Computed values

orthorhombic strontium palladium tin arsenide (SrPd$_{2}$SnAs) (space group Fmm2, No. 42)
functional: r²SCAN
volume: 22 Å³/atom

InGaSTe (space group R3m)
functional: PET-MAD-S 1.6+D3(BJ) (machine-learned potential)
volume: 28 Å³/atom